Computed values

With RPBE, we obtain for Ni5Ga3 (Cmmm) (with the a axis shorter than b) (remark: not checked against measurements) a λep of 0.183, a transport e-ph coupling strength in the a direction, λtr,a of 0.220, a λtr along the b axis of 0.211, a λtr,c of 0.194 and a logarithmically averaged phonon energy ħω_log of 16.3 meV.
Calculations on the gas-phase dissociative electron attachment e⁻ + IrHF2 → IrHF + F⁻ with ωB97M-V//ωB97X-D3(BJ) (remark: not checked against measurements; a ground state's spin is unsure) yield a thermochemical threshold at 0 K of 1.36 eV.
Calculations on C2H5* dissociation to CH3* + CH2* on RuAl(100)-Al with rev-vdW-DF2 (remark: not checked against measurements) yield a reaction energy with each species adsorbed separately of 0.43 eV.
With RPBE, we obtain for Al_i in Al3Ni (Pnma) (remark: the same calculation in r2SCAN missed its lab check on diffusion in compounds; its lowest form is Al on Ni's site plus Ni interstitial) an Em (∥ a) of 0.65 eV, a sum of defect formation energy and migration barrier along a, stoichiometric crystal at 300 °C of 2.49 eV, an Em (∥ a) from the lowest metastable minimum on the path of 0.28 eV, a migration energy along the b axis of 0.43 eV, an E_f + Em for diffusion along [010], stoichiometric crystal at 300 °C of 2.28 eV and a diffusion barrier along [010] with the lowest metastable state along the pathway as the energy zero of 0.06 eV.
With r²SCAN, we obtain for Nb replacing Ti at the metal-centered coherent twin boundary (cations on the twin plane), (111), in titanium mononitride (TiN) (Fm-3m) a net atomic charge of Nb from Bader analysis, site nearest the fault plane of 1.70 e, a distance between niobium and its closest atom, for Nb on the site nearest the fault plane of 2.178 Å, a Q_Bader(Nb), far from the fault of 1.90 e, a distance between Nb and its closest neighboring atom, far from the fault of 2.162 Å and a relaxation volume far from the fault of 2.7 Å^3.
Calculations on 2H-stacked WSe2 (P63/mmc) in which tantalum substitutes for 3.12% of the tungsten atoms (impurity density 5.0×10²⁰ cm⁻³) (charge-neutral periodic doped supercell of the layered bulk, at the pristine r2SCAN+rVV10 lattice parameters) with r²SCAN+rVV10 (remark: not checked against measurements; rough, as the carriers share unlike valleys) yield a mean lattice strain Δa/a on cell relaxation of -0.020 %, a fractional change in the c lattice constant if the supercell were relaxed of -0.506 %, a basal-plane strain upon cell relaxation of 0.223 %, a dopant lattice expansion coefficient β = (Δa/a)/N of -0.40 Å^3 and a theoretical strain-induced band-gap shift (dopant lattice strain only) of -0.026 eV.
With RPBE//rev-vdW-DF2, we obtain for surface decomposition of HCHO* to CH2* + O* on the Si termination of TiSi2(111) in the C54 phase an activation energy from the adsorbed reactant of 0.63 eV and an Ea,app (from the gas-phase reactant) of -0.18 eV.
Calculations on Re on Ga's site in InGaZnO4 (P2/m) (with its cations ordered, net spin 2 μB at charge +2 and 3 μB at charge +1) with HSE06 + one-dimensional multiphonon theory (remark: from an extrapolated curve; such values missed their lab check badly, and real capture can be far faster) yield a direct MPE hole capture cross section at 300 K (initial charge +1) of 7.6e-24 cm², a direct MPE hole capture cross section at 450 K (initial charge +1) of 2.3e-22 cm², a hole capture coefficient Cp at 300 K by direct multiphonon capture, initial charge state +1 of 6.2e-17 cm³/s and an activation energy of the hole capture cross section near 300 K for charge state +1 of 0.22 eV.
Calculations on an O atom (neighbours Ga at 1.83 Å (which has 4 O), Zn at 1.99 Å (4 O), Zn at 2.08 Å (5 O), Ga at 2.21 Å (5 O)) in amorphous In-Ga-Zn oxide (In:Ga:Zn = 1:3:6) (defect-free, quenched sample 2, 1 eV broadening, energy scale calibrated to ZnO's measured peak) with r²SCAN with a full core hole (remark: not checked against measurements; a learned potential made the glass) yield an O K-edge XANES peak height (absolute cross section, peak 1 of 3) of 1.29 Mb, a σ_peak (O K-edge, 2nd of 3 peaks) of 0.59 Mb and a maximum cross-section of the 3rd of 3 peaks in the O K-edge absorption spectrum of 0.41 Mb.
Calculations on the reaction CH3C(C)CHC(C)CH3* + O* → CH3C(C)CHC(C)CH2* + OH* on Ru(0001) with RPBE//rev-vdW-DF2 (remark: the barrier may be too low, as DFT didn't follow the whole path) yield an activation barrier from reactants adsorbed at infinite separation of 1.52 eV.
Calculations on the band of the antisymmetric C-H stretch of CH2 bonded to C and N (the higher in wavenumber of 2 such; one mode per cell) at the reacting site after the step Hf(NEtMe)4 → Hf(NEtMe)3* + NEtMe* on unpassivated Si(100) reconstructed into asymmetric dimers with p(2×2) periodicity (in-plane cell area of 1.2 nm²) with r²SCAN+rVV10 (remark: not checked against measurements; this method's intensities are noisy on Si and Ge, and weak ones by twofold or more; the product may have lower forms) yield an IR band intensity per simulation cell (electric field along the surface normal) of 0.1 km/mol.
With RPBE//rev-vdW-DF2, we obtain for the reaction HCOOH* → HCO* + OH* on Mo(110) precovered with 10.7 O per nm² (1.12 nm² cell) (remark: the layer has a lower arrangement that the search missed; the barrier may be far too high, as the path may not begin at the reactant's lowest pose; counts from the reactant's rearranged layer; the top may be too high, as its layer is in a higher form than the reactant's; any barrier to entering the layer is left out) an Ea,app (from the gas-phase reactant) of 1.01 eV.
Calculations on an unsupported 1.07-nm-thick nanosheet with (100) faces, made of copper (Cu) (Fm-3m) (6 ML thick) with RPBE on rescaled r²SCAN geometries (remark: this method missed its lab check on elements' work functions) yield a WF of 4.30 eV.
Calculations on the reaction Hhfac → hfac* + H* (by O-H scission, opening one of the surface's Si-N bonds; Hhfac = hexafluoroacetylacetone (enol)) on amorphous Si3N4 with 4.3 NH2 and 4.3 NH per nm² (1.16 nm² cell) with r²SCAN+rVV10 (remark: its edge-sharing tetrahedra may be unusually reactive; one patch of a glass that a learned potential made; the slab has a lower form) yield a d_H-N (new bond, product state) of 1.01 Å and a d_O-Si (new bond, product state) of 1.71 Å.
With one-shot HSE06 on r²SCAN+rVV10 orbitals and geometries, we obtain for a free-standing (101) film of 6 cation layers cut from tetragonal (P42/nmc) HfO2 (indexed on a 3.6 × 3.6 × 5.2 Å cell, bare, doped with 1 Ca for Hf and 1 O vacancy per 45 Å² cell, dopants in the outermost cation layer) (remark: not checked against measurements; includes the doped film's leaving its phase) a solution energy (taking up rock-salt CaO and giving off monoclinic HfO2) of -2.791 eV per Ca.
Calculations on the gas-phase dissociative ionization e⁻ + SbCl3(OH2) → SbCl2(OH2) + Cl⁺ + 2 e⁻ with r²SCAN-D4//ωB97X-D3(BJ) (remark: not checked against measurements) yield a thermochemical threshold at 0 K of 16.50 eV.
With optB88-vdW//rev-vdW-DF2, we obtain for CHNH* dissociation to CH* + NH* on CoSi2(111)-Si (remark: the same calculation in rev-vdW-DF2 missed its lab check) an activation energy from the adsorbed reactant of 1.38 eV.
With B3LYP-D4/C-PCM, we obtain for the intermediate in the aqueous cleavage of the Si-C bond of Si(CH3)3-CH3 (a cluster model of a low-k organosilicate) by acid hydrolysis with H3O⁺ (3 further explicit waters, etchant at 1 mol/L, dissociative path; at this point: with the bond broken and nothing in its place) a length of the Si–C bond to the leaving group of 2.573 Å.
Calculations on gaseous Ge(allyl)Me3 (name: (allyl)trimethylgermane) with binary-encounter-Bethe (BEB) theory on Hartree-Fock orbitals with an ωB97M-V threshold (remark: not checked against measurements) yield a total electron impact ionisation cross-section at 70 eV of 19.6 Å², a total electron impact ionisation cross-section at 100 eV of 18.9 Å², a total electron impact ionisation cross-section at 200 eV of 14.7 Å², a total electron impact ionisation cross-section at 500 eV of 8.48 Å² and a total electron impact ionisation cross-section at 1000 eV of 5.10 Å².
Calculations on (111) cleavage through a layer of substitutional As on Al sites in aluminum (Al) (Fm-3m) (1 As per 4 primitive in-plane unit cells (planar density 3.63 × 10¹⁴ cm⁻²), electrically neutral cell, fracture plane between layers initially 2.30 Å apart) with r²SCAN (remark: not checked against measurements) yield a relaxed cleavage energy (sum over both faces) of 1.37 J m⁻².
Calculations on a shorted capacitor of polar (Pca21) Hf0.5Zr0.5O2 (111) between Ru(0001) electrodes (6 cation planes thick, ordered alloy, hcp Ru strained to fit the film, abrupt single-domain model, polarization counted from cubic fluorite, with La in place of all the outermost cations and 1/2 O removed for each outermost cation at its top interface, polarized away from the top interface) with PBEsol with a finer k-mesh on r²SCAN+rVV10 geometries (remark: the same calculation in HSE06 missed its lab check) yield an n-type SBH (polarization away from the interface) of 2.18 eV, an electron barrier height for polarization directed toward the interface of 1.69 eV, a hole injection barrier at the electrode from which the polarization points away of 1.81 eV and a hole injection barrier at the electrode to which the polarization points of 2.30 eV.
Calculations on Zn substituting for one Si atom at a depth of 4.6 Å in Si-terminated NiSi2(111) with r²SCAN+rVV10 on rescaled rev-vdW-DF2 geometries (remark: the same calculation in rev-vdW-DF2 missed its lab check on pure metals) yield a ΔE_sub (Zn from Zn(s), Si to Si(s)) of -0.41 eV.
Calculations on a wurtzite-phase ZnO(0001) layer between two gold (111) contacts held at the same potential (8-cation-layer monodomain film, abrupt interfaces, face-centered cubic gold strained to match, polarization pointing from the first layer to the last) with r²SCAN+rVV10 (remark: not checked against measurements; an electrode reconstructed) yield a cation–anion polar displacement along the film normal in cation plane 1 of 0.58 Å, a cation–anion polar displacement along the film normal in cation plane 2 of 0.60 Å, a cation–anion polar displacement along the film normal in cation plane 3 of 0.61 Å, a cation–anion polar displacement along the film normal in cation plane 4 of 0.61 Å, a cation–anion polar displacement along the film normal in cation plane 5 of 0.61 Å and a cation–anion polar displacement along the film normal in cation plane 6 of 0.61 Å.
Calculations on a C atom (in C2H4O2; bonded to 3 H and C) of reacted acetic acid (turned into C3H7O2 (with CH3 from the slab, on Si)) on amorphous SiO2 with 2.1 OSiMe3 and 2.1 OH per nm² (surface coverage 0.69 nm⁻²) with r²SCAN on r²SCAN+rVV10 geometries (remark: one small patch, and a learned potential made the glass; the surface is metastable, as it has a lower form; other products may be lower) yield a Bader atomic charge q(C) in the electronic ground state of 0.10 e, a final-state Bader charge of C, including the core-hole charge of -1.09 e and a Bader electrons gained by the adsorbate upon core-hole creation (overestimates the charge transfer) of 0.21.
Calculations on the gas-phase DI channel e⁻ + NiHBr → 2e⁻ + NiH⁺ + Br with PBE0-D3(BJ)//ωB97X-D3(BJ) (remark: not checked against measurements) yield a thermochemical threshold at 0 K of 11.44 eV.
Calculations on initially bare Ir(111), after adsorbing 15.7 Br per nm² (0.76 nm² cell) with r²SCAN+rVV10 (remark: a rebuilt layer, which a real surface needn't reach) yield a ⟨q_Bader⟩ before modification, surface Ir sites taking up 1 added Br of -0.07 e, a mean QTAIM (Bader) atomic charge of surface Ir in the modified surface, 1 added Br attached of 0.08 e, an initial mean bond distance to back-bonded Ir neighbors, intact bonds, for surface Ir that takes up 1 added Br of 2.697 Å and an avg. Ir-Ir back bond length, modified surface, intact bonds, surface Ir with 1 added Br of 2.687 Å.
Calculations on a neutral P atom on N's site in bare (11-20) face of AlN (in-plane supercell area of 1.07 nm²) with r²SCAN+rVV10 (remark: charges from the smooth valence density) yield a Bader charge of the P atom (in the top atomic layer) of -2.10 e, a Bader charge of the P atom (in the second atomic layer) of -2.24 e, a Bader charge of the P atom (in the third atomic layer) of -2.28 e, a Bader charge of the P atom (in the fourth atomic layer) of -2.27 e and a Bader charge of the P atom (in the fifth atomic layer) of -2.27 e.
Calculations on CH3Cl adsorbed on Si-terminated PtSi(011) (axes b < a < c) with RPBE//rev-vdW-DF2 (remark: the same calculation in rev-vdW-DF2 missed its lab check) yield a surface binding energy of the adsorbate, Eb (negative if bound) of 0.16 eV and a reaction energy to form it from the gases CH4, HCl and H2 of 1.10 eV.
Calculations on the aqueous etch step in which H2O cleaves the Ge-Ge bond of Ge(GeH3)(OH)2-GeH3 (cluster model of Ge) with assistance from H3PO4 (3 additional explicit water molecules, 1 M etchant, direct pathway without adduct formation) with LC-ωPBE-D3(BJ)/SMD//B3LYP-D4 (remark: this method missed its lab check; ωB97M-V's barriers for Ge and SiGe are far above those from measured etch rates) yield a ΔG‡ at 25 °C (maximum rise in G from the reactants or any prior minimum) of 151.1 kJ/mol and a log10(k_Eyring/s⁻¹) per bond at 25 °C with 1 mol/L etchant of -13.7.
With ωB97M-V/SMD//B3LYP-D4 with 12 explicit outer waters, we obtain for the aqueous equilibrium [CoF(H2O)5]²⁺ + F⁻ ⇌ [CoF2(H2O)4]⁺ + H2O (remark: this method missed its lab check; the method's mean absolute error on like measurements is 1.8 log units) a log10 of the complex formation constant at 25 °C of -0.3 and a ΔrG° at 25 °C of 1.5 kJ/mol.
With GGA-PBEsol, we obtain for the band of the torsion of OH2 bonded to Ga (the 2nd highest in wavenumber of 3 such; one mode per cell) on GaN(0001), with OH on three in four of the top Ga atoms and H2O on the rest (1.0 nm² cell) (remark: not checked against measurements; the slab has an unscreened polarization field) an IR band intensity per simulation cell (electric field along the surface normal) of 0.2 km/mol.
With rev-vdW-DF2, we obtain for WOF4(ads) → WF4(ads) + O(ads) on the W(110) surface a breaking W-O bond distance at the TS of 2.47 Å, a TS imaginary mode frequency with a frozen slab (absolute value) of 26 cm⁻¹, a Bader charge on the adsorbate in the transition state (net) of -1.83 e and a zero-point energy correction to the forward activation energy of -0.01 eV.